Computed values

Crystal, System, Functional, Remark, Result
amorphous In-Ga-Zn oxide (In:Ga:Zn = 5:1:3), "O atom (bonded to 3 In; 3.78 Å from the defect) at interstitial H (charge +1; as a hydroxyl; nearest metals Zn at 2.4 Å, Ga at 2.4 Å, In at 2.4 Å, In at 2.5 Å and Zn at 2.6 Å)", HSE06 on r²SCAN geometries, such values missed their lab check; a learned potential made the glass, quadrupole coupling C_Q of ¹⁷O 4.79 MHz
amorphous oxide of In and Ga in the atomic ratio 3:1, "O atom (bonded to 4 In; 2.77 Å from the defect) at an O vacancy holding one H (charge +1; as H on metal; the missing O was bonded to 3 In and 1 Ga; nearest metals In at 2.0 Å, In at 2.1 Å, Ga at 2.1 Å, In at 2.7 Å and Ga at 3.7 Å)", HSE06 on r²SCAN geometries, such values missed their lab check; a learned potential made the glass, quadrupole coupling C_Q of ¹⁷O -2.91 MHz
amorphous In-Ga-Zn-O (In:Ga:Zn = 1:4:1), "O atom (bonded to 1 In, 1 Ga and 1 Zn at 1.81 to 2.17 Å), undefected host, quenched structure no. 5", LAK on r²SCAN geometries, such values missed their lab check; a learned potential made the glass, quadrupole coupling C_Q of ¹⁷O -3.50 MHz
amorphous Ga-Zn oxide (Ga:Zn = 1:1), "O atom (bonded to 3 Ga and 1 Zn at 1.85 to 2.18 Å), defect-free, quenched sample 5", r²SCAN with semicore states, such values missed their lab check; a learned potential made the glass, quadrupole coupling C_Q of ¹⁷O 3.17 MHz
amorphous In-Zn oxide (In:Zn = 5:1), "O atom (bonded to 4 In at 2.11 to 2.49 Å) (the lower in coupling of 2 such), defect-free, quenched sample 5", r²SCAN with semicore states, "such values missed their lab check; a learned potential made the glass; the sign means little, as η is near 1", quadrupole coupling C_Q of ¹⁷O -2.67 MHz
amorphous In-Ga-Zn-O (In:Ga:Zn = 2:1:3), "O atom (bonded to 1 In and 3 Zn at 1.98 to 2.14 Å), undefected host, quenched structure no. 6", LAK on r²SCAN geometries, such values missed their lab check; a learned potential made the glass, quadrupole coupling C_Q of ¹⁷O 2.14 MHz
amorphous In-Ga oxide (In:Ga = 2:1), "O atom (bonded to 3 In and 1 Ga at 1.97 to 2.20 Å), defect-free, quenched sample 8", LAK on r²SCAN geometries, such values missed their lab check; a learned potential made the glass, quadrupole coupling C_Q of ¹⁷O 2.72 MHz
amorphous In-Ga-Zn-O (In:Ga:Zn = 1:3:6), "O atom (neighbours Ga at 1.88 Å (which has 4 O), Zn at 2.06 Å (4 O), Zn at 2.09 Å (4 O), In at 2.17 Å (5 O); 2.38 Å from the defect) at an O vacancy (charge +2; the missing O was bonded to 1 Ga and 3 Zn; nearest metals Zn at 2.2 Å, Ga at 2.3 Å, Zn at 2.5 Å, Zn at 2.6 Å and Ga at 3.1 Å)", r2SCAN, such values missed their lab check; a learned potential made the glass; includes a lasting rearrangement of the glass, quadrupole coupling C_Q of ¹⁷O -2.20 MHz; field-gradient asymmetry η 0.73